Computed values

With HSE06 hybrid DFT, we obtain for B on Ge's site next to interstitial H in zinc-blende SiGe [F-43m] (an ordered alloy, in its lowest form at each charge) (remark: the pair may not be bound; a charge isn't stable at this strain; not checked against measurements) a formation energy shift for q = -2 at E<sub>F</sub> = E<sub>V</sub> under +2% in-plane biaxial strain on (001), energetically preferred orientation of -124 meV.
With HSE06 hybrid DFT, we obtain for interstitial Y in diamond cubic Si [Fd-3m] (in its lowest form at each charge) (remark: the spin is unsure; a charge isn't stable at this strain) a strain-induced change in formation energy of the defect in charge state 0, most favourable orientation, (001) biaxial strain of +2% of -299 meV.